Computed values

rutile (TiO2), substitutional tantalum on the titanium site, charge 0, spin 1/2, about C2v symmetry, nucleus: Ti with 6 O at 2.00 to 2.03 Å, with the most spin
functional: r²SCAN on HSE06 geometries
remark: hardly checked against measurements for such a metal; the defect's images may have set the spin's place; the orbital term is left out, and may be large; in a test radical the isotropic part was over 25% off the all-electron value
axial component of the ⁴⁷Ti hyperfine tensor, (A∥ − a_iso)/2: 8.01 MHz